Formula	Symmetry	Case	Functional	Calculated minimum vertical band gap [eV]
PtO2F2	P-1	-	DD-r2SCANH	3.004
AlGa3GeO8	Cm	-	DD-r2SCANH	6.192
Al6PAs4Sb	Pmm2	-	PBEsol	0.945
AlBP2	P3m1	+2% uniaxial strain parallel to [11-20]	SCAN0	2.825